DFT results

r2SCAN+rVV10 predicts that CsMnThS3 (Cmcm) has an average Bader charge of Cs of 0.82 e, an average Bader charge of Mn of 0.93 e, an average Bader charge of Th of 2.19 e and an average Bader charge of S of -1.31 e.